According to r²SCAN ΔSCF on r²SCAN+rVV10 geometries, a surface Si atom (bonded to H and 2 Si, and to C of the adsorbate; 1.4 Å below the adsorbate-free surface's top heavy atom) beside reacted COS (inserted into a surface Si-Si bond) on Si(100)(2×1) with 0.5 ML OH and 0.5 ML H paired on each dimer, with OH confined to one side of the row (coverage 0.85 per nm²) (remark: its lab check passed, but had no case like this; the surface is metastable, as it has a lower form; other products may be lower) has a BE(Si 2p3/2) relative to E_vac of the surface prior to adsorption (single-line experimental calibration) of 104.14 eV, a ΔE_B(Si 2p3/2) relative to the substrate line of 0.57 eV, a Si 2p3/2 XPS shift due to initial-state effects, measured from the substrate's own peak of 0.11 eV and a final-state component of the Si 2p3/2 CLS (referenced to the substrate line) of 0.46 eV.